Simulation summary

We ran r2SCAN on VPdPt6 (P4/mmm) (remark: metallic, and in good metals electrons carry most of the heat) and found that its B/G is 2.70, its longitudinal sound velocity vL is 4.51 km/s, its shear wave velocity is 2.25 km/s, its vm is 2.52 km/s, its ΘD is 305 K and its minimum phonon thermal conductivity is 0.83 W/mK. When orthorhombic La6InSi2 (Immm, #71) is calculated with r2SCAN (remark: metallic, and in good metals electrons carry most of the heat), the B/G is 2.00, the longitudinal sound velocity vL is 3.43 km/s, the shear wave velocity is 1.88 km/s, the vm is 2.10 km/s, the ΘD is 198 K and the minimum phonon thermal conductivity is 0.40 W/mK. We ran r2SCAN on tetragonal La2Ni4PtGe3 (P-4m2, #115) (remark: metallic, and in good metals electrons carry most of the heat) and found that its B/G is 3.63, its longitudinal sound velocity vL is 4.41 km/s, its shear wave velocity is 1.98 km/s, its vm is 2.23 km/s, its ΘD is 258 K and its minimum phonon thermal conductivity is 0.70 W/mK. When tetragonal CaYPd2 (P4/mmm, #123) is calculated with r2SCAN (remark: metallic, and in good metals electrons carry most of the heat), the B/G is 2.30, the longitudinal sound velocity vL is 4.07 km/s, the shear wave velocity is 2.14 km/s, the vm is 2.39 km/s, the ΘD is 255 K and the minimum phonon thermal conductivity is 0.60 W/mK. When WCrSi4 (C2/m) is calculated with r2SCAN (remark: metallic, and in good metals electrons carry most of the heat), the B/G is 1.13, the longitudinal sound velocity vL is 7.94 km/s, the shear wave velocity is 5.06 km/s, the vm is 5.56 km/s, the ΘD is 712 K and the minimum phonon thermal conductivity is 1.9 W/mK. We ran r2SCAN on tetragonal TiAuGa2 (P4/mmm, #123) (remark: metallic, and in good metals electrons carry most of the heat) and found that its B/G is 2.57, its longitudinal sound velocity vL is 4.46 km/s, its shear wave velocity is 2.25 km/s, its vm is 2.53 km/s, its ΘD is 299 K and its minimum phonon thermal conductivity is 0.79 W/mK. We ran r2SCAN on tetragonal Hf2FePd9 (P4/mmm, #123) (remark: metallic, and in good metals electrons carry most of the heat) and found that its B/G is 2.19, its longitudinal sound velocity vL is 4.97 km/s, its shear wave velocity is 2.65 km/s, its vm is 2.96 km/s, its ΘD is 354 K and its minimum phonon thermal conductivity is 0.93 W/mK. We ran r2SCAN on cubic LuCu6O8 (Fm-3m, #225) and found that its B/G is 3.29, its longitudinal sound velocity vL is 5.94 km/s, its shear wave velocity is 2.76 km/s, its vm is 3.11 km/s, its ΘD is 395 K and its minimum phonon thermal conductivity is 1.2 W/mK. We ran r2SCAN on tetragonal Hf2CoZn (P4/mmm, #123) (remark: metallic, and in good metals electrons carry most of the heat) and found that its B/G is 2.19, its longitudinal sound velocity vL is 4.27 km/s, its shear wave velocity is 2.28 km/s, its vm is 2.54 km/s, its ΘD is 295 K and its minimum phonon thermal conductivity is 0.75 W/mK. When ZnHfN2 (P3m1) is calculated with r2SCAN, the B/G is 2.14, the longitudinal sound velocity vL is 5.89 km/s, the shear wave velocity is 3.16 km/s, the vm is 3.53 km/s, the ΘD is 458 K and the minimum phonon thermal conductivity is 1.3 W/mK. When trigonal CaRhSbO6 (P-31c, #163) is calculated with r2SCAN, the B/G is 2.55, the longitudinal sound velocity vL is 5.75 km/s, the shear wave velocity is 2.92 km/s, the vm is 3.27 km/s, the ΘD is 414 K and the minimum phonon thermal conductivity is 1.2 W/mK. We ran r2SCAN on tetragonal Pd6CuBi (P4/mmm, #123) (remark: metallic, and in good metals electrons carry most of the heat) and found that its B/G is 4.64, its longitudinal sound velocity vL is 4.10 km/s, its shear wave velocity is 1.68 km/s, its vm is 1.90 km/s, its ΘD is 226 K and its minimum phonon thermal conductivity is 0.66 W/mK. When tetragonal Ti2CrRh (P4/mmm, #123) is calculated with r2SCAN (remark: metallic, and in good metals electrons carry most of the heat), the B/G is 2.16, the longitudinal sound velocity vL is 6.12 km/s, the shear wave velocity is 3.28 km/s, the vm is 3.66 km/s, the ΘD is 448 K and the minimum phonon thermal conductivity is 1.2 W/mK. We ran r2SCAN+rVV10 on orthorhombic La5CoBi2 (Pbam, #55) (remark: metallic, and in good metals electrons carry most of the heat) and found that its B/G is 1.80, its longitudinal sound velocity vL is 3.28 km/s, its shear wave velocity is 1.85 km/s, its vm is 2.06 km/s, its ΘD is 194 K and its minimum phonon thermal conductivity is 0.39 W/mK. We ran r2SCAN on Ti2TaAl5 (I4/mmm) (remark: metallic, and in good metals electrons carry most of the heat) and found that its B/G is 1.57, its longitudinal sound velocity vL is 6.68 km/s, its shear wave velocity is 3.92 km/s, its vm is 4.35 km/s, its ΘD is 515 K and its minimum phonon thermal conductivity is 1.3 W/mK. When tetragonal Ba5Si2As (I4/mcm, #140) is calculated with r2SCAN, the B/G is 1.71, the longitudinal sound velocity vL is 3.35 km/s, the shear wave velocity is 1.92 km/s, the vm is 2.13 km/s, the ΘD is 191 K and the minimum phonon thermal conductivity is 0.36 W/mK. When orthorhombic NiWO(PO4)2 (Pnma, #62) is calculated with r2SCAN+U, the B/G is 1.27, the longitudinal sound velocity vL is 4.43 km/s, the shear wave velocity is 2.75 km/s, the vm is 3.03 km/s, the ΘD is 381 K and the minimum phonon thermal conductivity is 0.99 W/mK. We ran r2SCAN on orthorhombic Cs2LiAsO4 (Cmc21, #36) and found that its B/G is 2.54, its longitudinal sound velocity vL is 3.36 km/s, its shear wave velocity is 1.71 km/s, its vm is 1.91 km/s, its ΘD is 214 K and its minimum phonon thermal conductivity is 0.53 W/mK. We ran r2SCAN on orthorhombic MgCo6As2P2 (Amm2, #38) (remark: metallic, and in good metals electrons carry most of the heat) and found that its B/G is 2.00, its longitudinal sound velocity vL is 6.32 km/s, its shear wave velocity is 3.46 km/s, its vm is 3.86 km/s, its ΘD is 503 K and its minimum phonon thermal conductivity is 1.4 W/mK. When Ca3Ta2O8 (C2/c) is calculated with r2SCAN, the B/G is 2.79, the longitudinal sound velocity vL is 5.41 km/s, the shear wave velocity is 2.67 km/s, the vm is 2.99 km/s, the ΘD is 370 K and the minimum phonon thermal conductivity is 1.0 W/mK. When monoclinic RhSbS4 (C2/m, #12) is calculated with r2SCAN+rVV10, the B/G is 1.50, the longitudinal sound velocity vL is 4.21 km/s, the shear wave velocity is 2.50 km/s, the vm is 2.77 km/s, the ΘD is 300 K and the minimum phonon thermal conductivity is 0.68 W/mK. We ran r2SCAN on hexagonal V5Si3B (P63/mcm, #193) (remark: metallic, and in good metals electrons carry most of the heat) and found that its B/G is 1.41, its longitudinal sound velocity vL is 8.85 km/s, its shear wave velocity is 5.35 km/s, its vm is 5.91 km/s, its ΘD is 771 K and its minimum phonon thermal conductivity is 2.1 W/mK. We ran r2SCAN on monoclinic lithium superoxide (P21/c, #14) and found that its B/G is 2.08, its longitudinal sound velocity vL is 5.36 km/s, its shear wave velocity is 2.90 km/s, its vm is 3.24 km/s, its ΘD is 441 K and its minimum phonon thermal conductivity is 1.3 W/mK. When tetragonal Ca4GeSb (P4/mmm, #123) is calculated with r2SCAN (remark: metallic, and in good metals electrons carry most of the heat), the B/G is 1.58, the longitudinal sound velocity vL is 4.79 km/s, the shear wave velocity is 2.81 km/s, the vm is 3.11 km/s, the ΘD is 292 K and the minimum phonon thermal conductivity is 0.57 W/mK.